PBEsol run on tantalum on the Co sublattice at the Σ11 (113)[1-10] symmetric tilt grain boundary in fluorite CoSi2, 1.07 solute atoms per nm² (remark: not checked against measurements) finished: segregation energy at the most favourable site relative to the corresponding bulk CoSi2 site, negative if bound = -1.50 eV